{"compound": "bare wz-ZnO(10-10)", "system": "recoil ejection of Zn from the surface, PKA: Zn, 3 Zn-O bonds to the surface, depth 0.34 Å below the highest atom, polar angle 25° from the outward normal, random unblocked azimuth, 1.34 nm² cell, 0 K", "method": "r²SCAN molecular dynamics", "remark": "not checked against measurements; from the kinematics of one elastic head-on hit from behind, so not a sputtering threshold", "minimum He ion energy needed to transfer the threshold recoil energy [eV]": 43.3, "minimum Ne ion energy needed to transfer the threshold recoil energy [eV]": 13.1, "minimum Ar ion energy needed to transfer the threshold recoil energy [eV]": 10.0, "minimum Kr ion energy needed to transfer the threshold recoil energy [eV]": 9.56, "minimum Xe ion energy needed to transfer the threshold recoil energy [eV]": 10.6, "electron beam energy at the knock-on threshold [keV]": 229}
{"compound": "initially bare α-Al2O3(0001), then modified (added HF: 0.7 per nm²)", "system": "recoil ejection of F from the surface, primary knock-on atom F in the topmost position, 1 F–Al bond to the slab, directed along the normal toward vacuum, 1.37 nm² cell, 0 K", "method": "r²SCAN molecular dynamics", "remark": "not checked against measurements; the fragment may still share charge with the slab where its flight was stopped; from the kinematics of one elastic head-on hit from behind, so not a sputtering threshold", "minimum He ion energy needed to transfer the threshold recoil energy [eV]": 14.0, "minimum Ne ion energy needed to transfer the threshold recoil energy [eV]": 8.07, "minimum Ar ion energy needed to transfer the threshold recoil energy [eV]": 9.23, "minimum Kr ion energy needed to transfer the threshold recoil energy [eV]": 13.4, "minimum Xe ion energy needed to transfer the threshold recoil energy [eV]": 18.3, "electron beam energy at the knock-on threshold [keV]": 65.6}